First-principles data

## amorphous SiO2 of low density, reaction Si-O + HCl → Si-Cl + H-O of one molecule with one Si-O bond, at one 1.64 Å bond picked for a low product, with the attacked Si bonded to 4 O, and the leaving O to 2 Si at an angle of 134° to the bond
r2SCAN+rVV10 results
remark: barely checked against measurements; the glass is a bond-switching model; probably about 0.2 eV too low, to judge by coupled cluster on molecules
barrier height ΔE‡ relative to the infinitely separated molecule and glass: 0.91 eV
activation energy relative to the molecule's lowest-energy state next to the bond: 1.20 eV

## amorphous GeS2, reaction Ge-S + HBr → Ge-Br + H-S of one molecule with one Ge-S bond, lowest found in a search over such bonds
r2SCAN+rVV10 results
remark: barely checked against measurements; a learned potential made the glass; probably about 0.2 eV too low, to judge by coupled cluster on molecules; the molecule may have easier ways to react
barrier height ΔE‡ relative to the infinitely separated molecule and glass: -0.17 eV

## amorphous La2Hf2O7 network, reaction Hf-O + NH3 → Hf-NH2 + H-O of one molecule with one Hf-O bond, at one typical bond
r2SCAN+rVV10 results
remark: barely checked against measurements; a learned potential made the glass; probably about 0.2 eV too low, to judge by coupled cluster on molecules; the search is unsure in glasses with a metal; the attacked bond doesn't fully break
barrier height ΔE‡ relative to the infinitely separated molecule and glass: 2.18 eV

## amorphous GeO2 network, reaction Ge-O + HBr → Ge-Br + H-O of one molecule with one Ge-O bond, scissile bond of 1.74 Å chosen to give a low-energy product, attacked Ge center 4-fold coordinated by O, departing O 2-fold by Ge with a bond angle of 136°
rev-vdW-DF2 on r2SCAN+rVV10 geometries results
remark: barely checked against measurements; a learned potential made the glass; probably about 0.2 eV too low, to judge by coupled cluster on molecules; the attacked bond doesn't fully break
barrier height ΔE‡ relative to the infinitely separated molecule and glass: 0.15 eV
activation energy relative to the molecule's lowest-energy state next to the bond: 0.55 eV

## amorphous Si2N2O network, reaction Si-O + H2S → Si-SH + H-O of one molecule with one Si-O bond, at a typical Si–O–Si linkage of 133°, breaking bond 1.64 Å, target Si bonded to 1 O and 3 N, leaving O to 2 Si
rev-vdW-DF2 on r2SCAN+rVV10 geometries results
remark: barely checked against measurements; a learned potential made the glass; probably about 0.2 eV too low, to judge by coupled cluster on molecules; the attacked bond doesn't fully break
barrier height ΔE‡ relative to the infinitely separated molecule and glass: 3.78 eV

## amorphous La2Si2O7 network, reaction Si-O + CH3OH → Si-OCH3 + H-O of one molecule with one Si-O bond, single typical site: bond length 1.66 Å, Si under attack with 4 O neighbors, departing O with 2 Si neighbors and a bond angle of 118°
rev-vdW-DF2 on r2SCAN+rVV10 geometries results
remark: barely checked against measurements; a learned potential made the glass; other bonds change too; probably about 0.2 eV too low, to judge by coupled cluster on molecules; the search is unsure in glasses with a metal
barrier height ΔE‡ relative to the infinitely separated molecule and glass: 2.63 eV

## amorphous Nb2O5 network, reaction Nb-O + HF → Nb-F + H-O of one molecule with one Nb-O bond, single typical site: bond length 1.83 Å, Nb under attack with 5 O neighbors, departing O with 2 Nb neighbors and a bond angle of 136°
r2SCAN on r2SCAN+rVV10 geometries results
remark: barely checked against measurements; a learned potential made the glass; other bonds change too; probably about 0.2 eV too low, to judge by coupled cluster on molecules; the search is unsure in glasses with a metal; the attacked bond doesn't fully break; a higher saddle may lie on the way
barrier height ΔE‡ relative to the infinitely separated molecule and glass: 0.54 eV
activation energy relative to the molecule's lowest-energy state next to the bond: 0.96 eV

## amorphous InGaZnO4, reaction Zn-O + H2 → Zn-H + H-O of one molecule with one Zn-O bond, at one 1.97 Å bond picked for a low transition state, with the attacked Zn bonded to 4 O, and the leaving O to 2 Zn and 2 In at angles of 84°, 113° and 166° to the bond
r2SCAN+rVV10 results
remark: barely checked against measurements; a learned potential made the glass; probably about 0.2 eV too low, to judge by coupled cluster on molecules; the search is unsure in glasses with a metal; reducing the cations instead may be far more favourable
barrier height ΔE‡ relative to the infinitely separated molecule and glass: 0.84 eV
activation energy relative to the molecule's lowest-energy state next to the bond: 0.69 eV

## hydrogenated amorphous silicon carbonitride (SiCN:H) with 21% H (modelled as Si46N32C26H28), reaction Si-C + H2 → Si-H + H-C of one molecule with one Si-C bond, at one 2.09 Å bond picked for a low transition state, with the attacked Si bonded to 2 N and 2 C, and the leaving C to 1 H and 3 Si at angles of 101°, 111° and 129° to the bond
r2SCAN+rVV10 results
remark: barely checked against measurements; the glass is a bond-switching model; other bonds change too; this glass's gap and easiest reactions may be those of defects; probably about 0.2 eV too low, to judge by coupled cluster on molecules
barrier height ΔE‡ relative to the infinitely separated molecule and glass: 1.55 eV
activation energy relative to the molecule's lowest-energy state next to the bond: 0.76 eV

## amorphous Zr2Al2O7 network, reaction Al-O + H2 → Al-H + H-O of one molecule with one Al-O bond, single site picked for low TS energy, d(Al–O) = 1.86 Å, attacked Al coordination 5 O, leaving O coordination 2 Al + 2 Zr, angles to the bond at that O = 90°, 132°, 140°
rev-vdW-DF2 on r2SCAN+rVV10 geometries results
remark: barely checked against measurements; a learned potential made the glass; probably about 0.2 eV too low, to judge by coupled cluster on molecules; the search is unsure in glasses with a metal
barrier height ΔE‡ relative to the infinitely separated molecule and glass: 1.31 eV
activation energy relative to the molecule's lowest-energy state next to the bond: 0.29 eV

## amorphous HfSiO4 network, reaction Hf-O + H2S → Hf-SH + H-O of one molecule with one Hf-O bond, one typical site: 2.07 Å bond, attacked Hf with 6 O neighbors, leaving O with 1 Si and 2 Hf neighbors, angles to the bond 100° and 141°
rev-vdW-DF2 on r2SCAN+rVV10 geometries results
remark: barely checked against measurements; a learned potential made the glass; probably about 0.2 eV too low, to judge by coupled cluster on molecules; the search is unsure in glasses with a metal; the attacked bond doesn't fully break
barrier height ΔE‡ relative to the infinitely separated molecule and glass: 1.88 eV
activation energy relative to the molecule's lowest-energy state next to the bond: 0.62 eV

## amorphous Ga2O3, reaction Ga-O + NH3 → Ga-NH2 + H-O of one molecule with one Ga-O bond, at one 1.88 Å bond picked as typical, with the attacked Ga bonded to 4 O, and the leaving O to 3 Ga at angles of 123° and 136° to the bond
r2SCAN+rVV10 results
remark: barely checked against measurements; a learned potential made the glass; other bonds change too; probably about 0.2 eV too low, to judge by coupled cluster on molecules; the search is unsure in glasses with a metal; the attacked bond doesn't fully break
barrier height ΔE‡ relative to the infinitely separated molecule and glass: 1.98 eV

## (0001)-oriented β-Si3N4 with a mixed surface termination of F (6.0 per nm²) and NH (6.0 per nm²), etch step (*N)SiF3 + Cl(g) → *N• + SiClF3(g) (Cl• breaking the last Si-N back bond, from the Si side; once the site has reacted with 2 HF), 1.50 nm² slab cell
HSE06-D3(BJ)//r2SCAN+rVV10 with a ωB97M-V cluster correction results
remark: r2SCAN+rVV10 missed its lab check on barriers; semilocal DFT tends to lower or remove radicals' barriers; without the halogen atom's spin-orbit coupling
TS energy relative to separated reactants: 0.43 eV

## amorphous Hf2Si2O5N2 network, reaction Hf-O + H2 → Hf-H + H-O of one molecule with one Hf-O bond, minimum encountered when sampling such bonds
rev-vdW-DF2 on r2SCAN+rVV10 geometries results
remark: barely checked against measurements; a learned potential made the glass; probably about 0.2 eV too low, to judge by coupled cluster on molecules; the search is unsure in glasses with a metal; the attacked bond doesn't fully break; a higher saddle may lie on the way
barrier height ΔE‡ relative to the infinitely separated molecule and glass: 0.78 eV

## SiOₓ glass (x = 1.75, simulated as Si40O70), reaction Si-O + HBr → Si-Br + H-O of one molecule with one Si-O bond, average of 3 typical bonds
PBE0-D3(BJ) on r2SCAN+rVV10 geometries results
remark: barely checked against measurements; the glass is a bond-switching model; probably about 0.2 eV too low, to judge by coupled cluster on molecules; at some sites the attacked bond doesn't fully break; at some sites a higher saddle may lie on the way
barrier height ΔE‡ relative to the infinitely separated molecule and glass: 1.58 eV
activation energy relative to the molecule's lowest-energy state next to the bond: 1.42 eV

## amorphous SiC:H with a hydrogen content of 42 at.% (simulation cell Si40C44H60), reaction Si-Si + HBr → Si-Br + H-Si of one molecule with one Si-Si bond, at one 2.39 Å bond picked for a low transition state, for a low product and as typical, with the attacked Si bonded to 2 C and 2 Si, and the leaving Si to 1 H, 2 C and 1 Si at angles of 98°, 116° and 116° to the bond
rev-vdW-DF2 on r2SCAN+rVV10 geometries results
remark: barely checked against measurements; the glass is a bond-switching model; probably about 0.2 eV too low, to judge by coupled cluster on molecules
barrier height ΔE‡ relative to the infinitely separated molecule and glass: 1.24 eV
activation energy relative to the molecule's lowest-energy state next to the bond: 0.71 eV

## amorphous GeSe2, reaction Ge-Se + HCl → Ge-Cl + H-Se of one molecule with one Ge-Se bond, at one 2.44 Å bond picked for a low transition state, with the attacked Ge bonded to 2 Se, and the leaving Se to 2 Ge at an angle of 94° to the bond
PBE0-D3(BJ) on r2SCAN+rVV10 geometries results
remark: barely checked against measurements; a learned potential made the glass; probably about 0.2 eV too low, to judge by coupled cluster on molecules; the attacked bond doesn't fully break
barrier height ΔE‡ relative to the infinitely separated molecule and glass: 0.33 eV
activation energy relative to the molecule's lowest-energy state next to the bond: 0.59 eV

## amorphous MgSiO3 network, reaction Mg-O + H2 → Mg-H + H-O of one molecule with one Mg-O bond, one typical site: 2.03 Å bond, attacked Mg with 5 O neighbors, leaving O with 1 Si and 2 Mg neighbors, angles to the bond 121° and 124°
rev-vdW-DF2 on r2SCAN+rVV10 geometries results
remark: barely checked against measurements; a learned potential made the glass; other bonds change too; probably about 0.2 eV too low, to judge by coupled cluster on molecules; the search is unsure in glasses with a metal
barrier height ΔE‡ relative to the infinitely separated molecule and glass: 2.42 eV
activation energy relative to the molecule's lowest-energy state next to the bond: 2.01 eV

## porous OSG (SiCOH) with CH3/Si = 2/3 (Si27C18O45H54 cell), reaction Si-O + H2S → Si-SH + H-O of one molecule with one Si-O bond, for a single site chosen for its low-energy product, bond length 1.63 Å, the Si under attack bound to 3 O and 1 C and the departing O to 2 Si at 151° to that bond
r2SCAN on r2SCAN+rVV10 geometries results
remark: barely checked against measurements; the glass is a bond-switching model; probably about 0.2 eV too low, to judge by coupled cluster on molecules
barrier height ΔE‡ relative to the infinitely separated molecule and glass: 1.76 eV
activation energy relative to the molecule's lowest-energy state next to the bond: 1.95 eV

## hydrogenated amorphous silicon, with 10% H (modelled as H12Si108), reaction Si-Si + HCl → Si-Cl + H-Si of one molecule with one Si-Si bond, at one 2.33 Å bond picked for a low transition state, with the attacked Si bonded to 4 Si, and the leaving Si to 4 Si at angles of 89°, 111° and 134° to the bond
PBE0-D3(BJ) on r2SCAN+rVV10 geometries results
remark: barely checked against measurements; a learned potential made the glass; other bonds change too; some cells of the glass have a lower form; probably about 0.2 eV too low, to judge by coupled cluster on molecules
barrier height ΔE‡ relative to the infinitely separated molecule and glass: 0.28 eV

## amorphous As2Se3 network, reaction As-Se + NH3 → As-NH2 + H-Se of one molecule with one As-Se bond, single site chosen for a low-energy TS and product: bond length 2.43 Å, As under attack bound to 3 Se, departing Se bound to 2 As with a bond angle of 91°
r2SCAN+rVV10 results
remark: barely checked against measurements; a learned potential made the glass; probably about 0.2 eV too low, to judge by coupled cluster on molecules
barrier height ΔE‡ relative to the infinitely separated molecule and glass: 0.76 eV
activation energy relative to the molecule's lowest-energy state next to the bond: 1.02 eV

## OH-covered bixbyite Y2O3(111), bridging OH site density 3.1 per nm², reaction O-H* + WF6 → O-WF5* + HF (first ligand exchange), in-plane supercell area 1.94 nm²
r2SCAN+rVV10 results
remark: this method missed its lab check on barriers; a higher saddle may lie on the way; other bonds change too
transition state energy with respect to the isolated reactants: -1.74 eV
reverse activation energy from the adsorbed products: 1.57 eV

## amorphous LaAlO3 network, reaction La-O + CH3OH → La-OCH3 + H-O of one molecule with one La-O bond, average of 3 typical bonds
rev-vdW-DF2 on r2SCAN+rVV10 geometries results
remark: barely checked against measurements; a learned potential made the glass; probably about 0.2 eV too low, to judge by coupled cluster on molecules; the search is unsure in glasses with a metal; many such bonds gave no path; at some sites the attacked bond doesn't fully break; a higher saddle may lie on the way; at some sites it includes a lasting rearrangement of the glass
barrier height ΔE‡ relative to the infinitely separated molecule and glass: 2.37 eV

## a-Ta2O5 surface with OH coverage of 4.7 nm⁻², etch step *Ta + *OH + HF(g) → *Ta-F + H2O(g) (HF turning OH into H2O), initial-state d(Ta–O) = 1.90, 1.90, 1.90, 2.04, 2.09, 2.10 Å, 1.27 nm² surface cell
RPBE//r2SCAN+rVV10 results
remark: not checked against measurements; a higher saddle may lie on the way; one patch of a glass that a learned potential made; the saddle covers only a later part of the step; the surface is metastable, as it has a lower form
barrier height relative to the separated reactants: 0.04 eV

## fluorinated hexagonal wurtzite (P6_3mc) ZnO(10-10) with 11.9 F/nm², ligand transfer F* + TiBr4 → Br* + TiFBr3, which hands Br to a top Zn atom (originally bonded to 4 F and 1 O), 1.34 nm² slab cell
ωB97M-V//r2SCAN+rVV10 results
remark: r2SCAN+rVV10 missed its lab check on barriers; a higher saddle may lie on the way; a lower path may exist; the barrier may be largely the molecule's release from another site; the surface is metastable, as it has a lower form
TS energy relative to separated reactants: -0.81 eV
reverse activation energy from the adsorbed products: 0.82 eV

## amorphous SrTiO3 network, reaction Sr-O + NH3 → Sr-NH2 + H-O of one molecule with one Sr-O bond, at a representative 2.5 Å Sr–O bond, with the attacked Sr coordinated by 8 O, and the leaving O by 1 Ti and 3 Sr at 94°, 106° and 114° to that bond
r2SCAN on r2SCAN+rVV10 geometries results
remark: barely checked against measurements; a learned potential made the glass; other bonds change too; probably about 0.2 eV too low, to judge by coupled cluster on molecules; the search is unsure in glasses with a metal
barrier height ΔE‡ relative to the infinitely separated molecule and glass: 1.82 eV
activation energy relative to the molecule's lowest-energy state next to the bond: 0.78 eV

## amorphous organosilica (SiCOH) with a quarter of its siloxane linkages replaced by Si-CH2-Si (represented by Si32C16O48H32), reaction Si-C + H2S → Si-SH + H-C of one molecule with one Si-C bond, attack at the Si of one SiO2C2 unit, 1.87 Å bond picked for low saddle-point energy, leaving C attached to 2 H and 2 Si at 109°, 110° and 111° to this bond
r2SCAN+rVV10 results
remark: barely checked against measurements; the glass is a bond-switching model; probably about 0.2 eV too low, to judge by coupled cluster on molecules
barrier height ΔE‡ relative to the infinitely separated molecule and glass: 1.82 eV
activation energy relative to the molecule's lowest-energy state next to the bond: 2.41 eV

## hydroxylated monoclinic HfO2(-111), with 2.3 terminal OH, 2.3 bridging OH and 2.3 H2O per nm², reaction O-H* + AlMe3 → O-AlMe2* + CH4 (first ligand exchange), 1.31 nm² cell
RPBE//r2SCAN+rVV10 results
remark: r2SCAN+rVV10 missed its lab check on barriers
transition state energy with respect to the isolated reactants: 0.00 eV
reverse activation energy from the adsorbed products: 2.16 eV

## borosilicate glass with an atomic ratio B:Si = 4:15 (modeled as Si30B8O72), reaction Si-O + HCl → Si-Cl + H-O of one molecule with one Si-O bond, single typical site: bond length 1.62 Å, Si under attack with 4 O neighbors, departing O with 2 Si neighbors and a bond angle of 130°
PBE0-D3(BJ) on r2SCAN+rVV10 geometries results
remark: barely checked against measurements; the glass is a bond-switching model; probably about 0.2 eV too low, to judge by coupled cluster on molecules; the highest of 2 saddles
barrier height ΔE‡ relative to the infinitely separated molecule and glass: 1.56 eV
activation energy relative to the molecule's lowest-energy state next to the bond: 0.88 eV

## amorphous Zn2SiO4 network, reaction Si-O + NH3 → Si-NH2 + H-O of one molecule with one Si-O bond, at one 1.6 Å bond chosen for a low-energy saddle point, where the Si under attack has 4 O neighbours and the leaving O has 1 Si and 1 Zn, its other bond lying at 109° to this one
r2SCAN+rVV10 results
remark: barely checked against measurements; a learned potential made the glass; other bonds change too; probably about 0.2 eV too low, to judge by coupled cluster on molecules; the search is unsure in glasses with a metal; leaves out any barrier to the bond's final parting; includes a lasting rearrangement of the glass
barrier height ΔE‡ relative to the infinitely separated molecule and glass: 0.23 eV

## amorphous Al2SiO5 network, reaction Si-O + HCl → Si-Cl + H-O of one molecule with one Si-O bond, minimum encountered when sampling such bonds
rev-vdW-DF2 on r2SCAN+rVV10 geometries results
remark: barely checked against measurements; a learned potential made the glass; probably about 0.2 eV too low, to judge by coupled cluster on molecules; the search is unsure in glasses with a metal; the molecule may have easier ways to react; the attacked bond doesn't fully break; includes a lasting rearrangement of the glass
barrier height ΔE‡ relative to the infinitely separated molecule and glass: 1.07 eV

## amorphous GeSe network, reaction Ge-Ge + NH3 → Ge-NH2 + H-Ge of one molecule with one Ge-Ge bond, at one typical 2.6 Å bond, attacked Ge bonded to 3 Se and 1 Ge, leaving Ge bonded to 2 Se and 1 Ge at 94° and 103° to the bond
PBE0-D3(BJ) on r2SCAN+rVV10 geometries results
remark: barely checked against measurements; a learned potential made the glass; probably about 0.2 eV too low, to judge by coupled cluster on molecules; the attacked bond doesn't fully break
barrier height ΔE‡ relative to the infinitely separated molecule and glass: 2.40 eV